DFT results

An O atom (bonded to 2 In and 2 Zn; 3.88 Å from the defect) at an O vacancy holding one H (charge +1; as H on metal; the missing O was bonded to 2 In and 2 Ga; nearest metals Ga at 1.9 Å, In at 2.2 Å, Ga at 2.6 Å, In at 2.8 Å and In at 3.5 Å) in non-crystalline InGaZnO4 formed by cooling at 270 kelvin per picosecond was studied in LAK on r2SCAN geometries (remark: such values missed their lab check; a learned potential made the glass), where its ¹⁷O quadrupole coupling constant (C_Q) equals -2.25 MHz.